First-principles data

- cubic Cl₆Fr₂Np (Fm-3m): r2SCAN+rVV10 net spin moment 0.3 μB per atom
- orthorhombic FeNi₄Pt₃ (Immm): r2SCAN meta-GGA net spin moment 1.0 μB per atom
- trigonal CaO₆RhTe (P312): r2SCAN meta-GGA net spin moment 0.1 μB per atom
- tetragonal Ag₂FePt₅ (I4/mmm): r2SCAN meta-GGA net spin moment 0.6 μB per atom
- monoclinic K₂Cu₅(OH)₄Cl₈·2H₂O (Pc): r2SCAN+U net spin moment 0.0 μB per atom
- tetragonal As₄Co₃La₂Pt (P-4m2): r2SCAN meta-GGA net spin moment 0.0 μB per atom
- orthorhombic Sc₅TiZn₆ (Cmmm): r2SCAN meta-GGA net spin moment 0.0 μB per atom
- rhombohedral Mn₄PaS₈Sn (R3m): r2SCAN meta-GGA net spin moment 0.7 μB per atom
- monoclinic At₅Ce₄P (C2/m): r2SCAN+rVV10 net spin moment 0.0 μB per atom
- Hf2VMn3 (R-3m): r2SCAN meta-GGA net spin moment 0.6 μB per atom
- rhombohedral Cs₄CuP₂ (R-3m): r2SCAN+rVV10 net spin moment 0.1 μB per atom
- tetragonal Ba₂F₈PuTl (I-4m2): r2SCAN meta-GGA net spin moment 0.0 μB per atom
- orthorhombic CuF₆LiRb (Imma): r2SCAN meta-GGA net spin moment 0.0 μB per atom
- triclinic H₂MoNpO₆ (P-1): r2SCAN+U net spin moment 0.3 μB per atom
- cubic EuRh₂ (Fd-3m): r2SCAN meta-GGA net spin moment 2.1 μB per atom
- VFe6Co (P4/mmm): r2SCAN meta-GGA net spin moment 1.9 μB per atom